First-principles data

bare diamond(001)-2×1, neutral N atom on C's site, 1.01 nm² supercell by RPBE//r2SCAN+rVV10 (remark: r2SCAN+rVV10 missed its lab check; a carrier lies partly on the slab's underside; a structure isn't fully relaxed; includes a rearrangement of the surface; its electronic state is in doubt; the reference's carrier lies at the surface, so it depends on that one's depth) -> ΔE(9→3) under a dimer row, negative when favorable -1.86 eV
clean Ge(001)-2x1, neutral Pb atom on Ge's site, 1.28 nm² supercell by rev-vdW-DF2//r2SCAN+rVV10 (remark: r2SCAN+rVV10 missed its lab check; includes a rearrangement of the surface) -> ΔE(9→3) under a dimer row, negative when favorable -0.30 eV, energy of the atom in the fourth layer under a dimer row relative to the ninth layer -0.10 eV